Simulation summary

With r2SCAN+rVV10, we obtain for RbOH·H2O [Cmc21] an energy of formation of -1.31 eV per atom. In experiments on RbOH(H2O) (phase not stated), the formation enthalpy is -177.8 kcal/mol (298 K).
Calculations on AuF5Li2 [P-1] with DD-r2SCANH with spin-orbit coupling yield an excess of the least direct gap over the band gap by DD-r2SCANH of 0.03 eV.
Calculations on AsP3Tc [P-1] with r²SCAN yield an energy given off on taking up O2 of 5.64 eV per molecule.
With r²SCAN, we obtain for BaCs2O4 [I-42d] a density of 4.84 g/cm³, an energy above competing phases of -3 meV/atom and a cohesive energy of 3.66 eV/atom.